crystal; symmetry; system; functional; result
K2Cu3Ge5O14; P-1; -; r²SCAN+U; "calculated Kane energy EP of the lowest direct interband transition 0.05 eV; calculated energy of the absorption threshold above the fundamental gap 0.09 eV; Δn at 589 nm 0.193; n at 589 nm 1.93"
CuAu-type InGaAs2; -; -; r²SCAN+rVV10; calculated Kane energy EP of the lowest direct interband transition 9.74 eV
Ga8SiO14; Pmc21; -; DFT (r2SCAN); calculated Kane energy EP of the lowest direct interband transition 0.13 eV
Sr3GeO5; P4/ncc; -; DFT (r2SCAN); calculated Kane energy EP of the lowest direct interband transition 0.45 eV
La2Sn2O7 (lanthanum tin oxide); P21/c; gap: HSE06, wavelength: 589, thickness: 500; DFT (r2SCAN); calculated Kane energy EP of the lowest direct interband transition 0.00 eV
argutite (GeO2); -; -; DFT (r2SCAN); calculated Kane energy EP of the lowest direct interband transition 0.00 eV
calcite-type InBO3; R-3c; gap: HSE06, wavelength: 589, thickness: 500; DFT (r2SCAN); calculated Kane energy EP of the lowest direct interband transition 2.41 eV
baddeleyite-type TaON; -; gap: HSE06, wavelength: 450, thickness: 500; r²SCAN+rVV10; calculated Kane energy EP of the lowest direct interband transition 0.45 eV
chalcopyrite ZnSiAs2; -; -; DFT (r2SCAN); calculated Kane energy EP of the lowest direct interband transition 0.00 eV
Rh2O3(II)-type In2O3; -; -; DFT (r2SCAN); calculated Kane energy EP of the lowest direct interband transition 0.00 eV
CuCdAlTe3; Cc; -; DFT (r2SCAN); calculated Kane energy EP of the lowest direct interband transition 2.05 eV
BaYCuS3 (barium yttrium copper sulfide); Cmcm; gap: HSE06, wavelength: 589, thickness: 500; DFT (r2SCAN); calculated Kane energy EP of the lowest direct interband transition 0.01 eV
BaAg6O4 (barium silver oxide); Pnna; -; DFT (r2SCAN); calculated Kane energy EP of the lowest direct interband transition 0.00 eV
CaTi2SnO6; Pmn21; gap: G0W0, wavelength: 633, thickness: 500; DFT (r2SCAN); calculated Kane energy EP of the lowest direct interband transition 0.05 eV
InTeS; P21/c; -; r²SCAN+rVV10; calculated Kane energy EP of the lowest direct interband transition 0.04 eV
Li2BaTe2 (lithium barium telluride); P-3m1; -; r²SCAN+rVV10; calculated Kane energy EP of the lowest direct interband transition 1.50 eV
KGdCuO3 (potassium gadolinium copper oxide); Immm; -; r²SCAN+U; "calculated Kane energy EP of the lowest direct interband transition 0.00 eV; calculated energy of the absorption threshold above the fundamental gap 0.58 eV; Δn at 589 nm 0.500; n at 589 nm 2.33"
SnTe (tin telluride); Pnma; gap: HSE06, wavelength: 589, thickness: 500; r²SCAN+rVV10; calculated Kane energy EP of the lowest direct interband transition 0.02 eV
Na2ZrSe3 (sodium zirconium selenide); C2/m; gap: HSE06, wavelength: 589, thickness: 500; DFT (r2SCAN); calculated Kane energy EP of the lowest direct interband transition 0.00 eV
Mg3HgSe4; P-43m; gap: HSE06, wavelength: 589, thickness: 500; r²SCAN+rVV10; calculated Kane energy EP of the lowest direct interband transition 9.13 eV
CuGaGeTe4; I-4; -; DFT (r2SCAN); calculated Kane energy EP of the lowest direct interband transition 3.59 eV
BiScO4 (bismuth scandium oxide); P21212; -; DFT (r2SCAN); calculated Kane energy EP of the lowest direct interband transition 0.17 eV
Sr2La2O5 (strontium lanthanum oxide); Cmce; -; DFT (r2SCAN); calculated Kane energy EP of the lowest direct interband transition 0.11 eV
AgIn2AsTe2; I-4m2; -; DFT (r2SCAN); calculated Kane energy EP of the lowest direct interband transition 5.28 eV